DFT results

Mn2AlGe (space group No. 107), +1% [110] uniaxial strain | HSEsol (remark: doubtful: the average over energy may be far from the value at the Fermi level itself, and can even change the other way) | density of states N(E) averaged over approximately E_F ± 0.2 eV: 0.238 states/eV per atom
Sr2Mg2ZnAg3Si4 (space group Cm) | DFT (PBEsol) | mass per unit volume: 5.034 g/cm^3 | average distance from each atom to its closest neighbor: 2.673 angstrom | unit cell dimension a: 16.51 angstrom | unit-cell edge length b: 4.323 angstrom | unit-cell parameter c: 7.515 angstrom | conventional unit cell angle β: 116.9 deg
dolomite (CaMgC2O6) | r2SCAN meta-GGA | lowest optical phonon frequency at Γ (imaginary shown as negative): 154.3 1/cm | lattice thermal conductivity at room temperature, averaged over x, y and z: 7.685 W/mK | κ_L (⊥ c, 300 K): 8.144 W/mK | c-axis component of the lattice thermal conductivity tensor at room temperature: 6.767 W/mK | average κ_L at room temperature (isotopically pure): 7.737 W/mK [experimental value: thermal conductivity = 5.51 W/(m K) (dolomite, 293 K), thermal conductivity = 4.7 W/(m K) (dolomite, single crystal, in the basal plane, 298 K), thermal conductivity = 4.3 W/(m K) (dolomite, single crystal, along c, 298 K)]
RbNa2OCl (space group P4/mbm) | MACE-MPA-0+D3(BJ) (machine-learned potential) (remark: doubtful) | G_Hill: 23.05 GPa | isotropic Young's modulus in the Voigt–Reuss–Hill (VRH) scheme: 57.36 GPa | max. Γ phonon freq. (computed cell): 361.8 1/cm | ν_H: 0.244 | v_L (polycrystal): 5.095 km/s | polycrystalline shear wave velocity: 2.963 km/s
Ta6CN5 (space group No. 162) | DFT (PBEsol) | B_0: 360 GPa
Nb5Mn (space group No. 65) | PET-OMat-S (machine-learned potential) | G_Hill: 25.20 GPa | isotropic Young's modulus in the Voigt–Reuss–Hill (VRH) scheme: 72.25 GPa | ν_H: 0.433 | v_L (polycrystal): 5.046 km/s | polycrystalline shear wave velocity: 1.731 km/s | elastic-constant Debye temperature T_D: 227.5 K
Ba2LaAu (space group No. 123) | BEEF-vdW | atomic volume: 41.2 Å3/atom
YHfNbO6 (space group No. 163) | r2SCAN meta-GGA (remark: without LO-TO splitting) | maximum zone-center phonon frequency (no LO-TO splitting): 726 1/cm